[SevenNet-0+D3(BJ) (machine-learned potential)] K4H3F (100) [I4/mmm], 11.0 Å thin film: surface formation energy = 0.24 J/m²
[optB88-vdW] Mg2Pd5Al [Pbam], (100) surface, 13.5 Å film (remark: doubtful: it includes the strain energy of another functional's geometry): surface formation energy = 1.70 J/m²
[GGA-PBEsol] Mg4Pt5Cu (110) [P4/mmm], 8.3 Å thin film: surface formation energy = 1.69 J/m²
[r²SCAN] RuZn3 (100) [I4/mmm], 5.6 Å thin film: surface formation energy = 1.86 J/m²
[HSE06] NbRuGe [P-6m2], (11-20) surface, 6.4 Å film (remark: doubtful: it includes the strain energy of another functional's geometry): surface formation energy = 2.49 J/m²
[r²SCAN] Mo4Cr (110) [I4/m], 14.6 Å thin film: surface formation energy = 3.32 J/m²
[GGA-PBEsol] Ca5Au4Ge (110) [P4/mmm], 5.0 Å thin film: surface formation energy = 0.68 J/m²
[GGA-PBEsol] Ir2CoGe4 (110) [C2/m], 9.8 Å thin film: surface formation energy = 1.63 J/m²
[MS-PBEl] Pb3S2Br2 (110) [C2/m], 8.0 Å thin film (remark: doubtful: it includes the strain energy of another functional's geometry): surface formation energy = 0.16 J/m²
[r²SCAN] InSbSe3 (100) [Pnma], 5.0 Å thin film (remark: doubtful: it includes the strain energy of another functional's geometry): surface formation energy = 0.20 J/m²
[GGA-PBEsol] Ta3Nb4Co6 (10-11) [R-3m], 4.2 Å thin film: surface formation energy = 3.12 J/m²
[HSE06] Ca4ZnAl (110) [P4/mmm], 10.4 Å thin film (remark: doubtful: it includes the strain energy of another functional's geometry): surface formation energy = 0.59 J/m²
[LDA] CaAuInGa (110) [Cmc21], 4.2 Å thin film (remark: doubtful: it includes the strain energy of another functional's geometry): surface formation energy = 1.21 J/m²
[MACE-MPA-0 (machine-learned potential)] ScRu3Sn2 (10-10) [P-3m1], 7.8 Å thin film: surface formation energy = 1.89 J/m²
[HSE06] Ta2Ru3Al (101) [P4/mmm], 8.8 Å thin film (remark: doubtful: it includes the strain energy of another functional's geometry): surface formation energy = 3.06 J/m²
[MEAM (force field)] Co5Pd2 (001) [C2/m], 15.1 Å thin film: surface formation energy = 2.17 J/m²
[optPBE-vdW] Ba3In2Bi4 (010) [C2/m], 9.8 Å thin film (remark: doubtful: it includes the strain energy of another functional's geometry): surface formation energy = 0.56 J/m²
[HSE06] NbW4 (110) [C2/m], 12.7 Å thin film (remark: doubtful: it includes the strain energy of another functional's geometry): surface formation energy = 3.87 J/m²
[r2SCAN+rVV10] potassium chromite (11-20) [P63/mmc], 6.1 Å thin film (remark: not the ground state; doubtful: it includes the strain energy of another functional's geometry): surface formation energy = 1.35 J/m²
[EAM (force field)] Ta5W (010) [Cmmm], 13.8 Å thin film: surface formation energy = 1.99 J/m²
[r²SCAN] NiPtO3 (11-20) [R-3], 5.1 Å thin film (remark: not the ground state): surface formation energy = 1.72 J/m²
[BEEF-vdW] AgZnInSe3 (010) [Cm], 4.1 Å thin film (remark: doubtful: it includes the strain energy of another functional's geometry): surface formation energy = 0.26 J/m²
[GGA-PBEsol] Ti8ZnSb2 [C2/m], (110) surface, 7.8 Å film: surface formation energy = 1.83 J/m²
[r2SCAN+rVV10] zinc metatitanate (010) [Cmc21], 6.8 Å thin film: surface formation energy = 0.80 J/m²